DFT results

Al substituting for Si at an a-type threading edge dislocation (TED) in SiC (#186) (4H polytype, b = 1/3⟨11-20⟩, line direction [0001], slip plane (1-100), lowest-energy core found, defect spacing 10.1 Å along the line) was studied in DFT-r2SCAN (remark: not checked against measurements), where its charge transition level ε(0/-1) at the dislocation core, relative to the bulk VBM equals 1.00 eV and its charge transition level ε(0/-1) in the bulk, relative to the VBM equals 0.07 eV.
Interstitial molybdenum atom at a 30° Shockley partial dislocation in Si (#227) (Burgers vector 1/6⟨112⟩, line along ⟨110⟩, glide plane (111), core structure: glide set, with its core atoms paired along the line, one defect per 15.4 Å of line) was studied in DFT-r2SCAN (remark: not checked against measurements), where its charge transition level ε(+1/0) in the bulk, relative to the VBM equals 0.08 eV.
Within HSE06 on r2SCAN geometries, the As vacancy at the Ga-core 30° Shockley partial in GaAs (#216) (Burgers vector 1/6⟨112⟩, line along ⟨110⟩, glide plane (111), core structure: glide set, with its core atoms paired along the line, one defect per 16.0 Å of line) (remark: not checked against measurements; includes the potential of a charged line, which depends on the cell) is found to have a charge transition level ε(+1/-1) at the dislocation core, relative to the bulk VBM of 0.79 eV.
Within DFT-r2SCAN, the germanium vacancy at the 90° Shockley partial dislocation core in Ge (#227) (Burgers vector 1/6⟨112⟩, line along ⟨110⟩, glide plane (111), core structure: glide set, with the double-period reconstruction, one defect per 16.1 Å of line) (remark: not checked against measurements) is found to have a charge transition level ε(0/-1) at the dislocation core, relative to the bulk VBM of 0.15 eV, a charge transition level ε(0/-1) in the bulk, relative to the VBM of 0.12 eV and a charge transition level ε(-1/-2) in the bulk, relative to the VBM of 0.20 eV.
Within DFT-r2SCAN, interstitial Mg at the threading edge (a-type) dislocation in GaN (P63mc) (Burgers vector 1/3⟨11-20⟩, line along [0001], glide plane (1-100), core structure: 5/7 ring, one defect per 10.4 Å of line) (remark: not checked against measurements) is found to have a charge transition level ε(0/-1) at the dislocation core, relative to the bulk VBM of 1.85 eV.
In-site Si at the 90° P-core Shockley partial in InP (#216) (Burgers vector 1/6⟨112⟩, line along ⟨110⟩, glide plane (111), core structure: glide set, with the double-period reconstruction, one defect per 16.7 Å of line) was studied in DFT-r2SCAN (remark: not checked against measurements; includes the potential of a charged line, which depends on the cell), where its charge transition level ε(+1/-1) at the dislocation core, relative to the bulk VBM equals 0.75 eV.
Within DFT-r2SCAN, Cl_i at the 30° Cd-core Shockley partial in CdTe (#216) (Burgers vector 1/6⟨112⟩, line along ⟨110⟩, glide plane (111), core structure: glide set, unreconstructed, one defect per 18.5 Å of line) (remark: not checked against measurements) is found to have a charge transition level ε(+1/-1) in the bulk, relative to the VBM of 0.41 eV.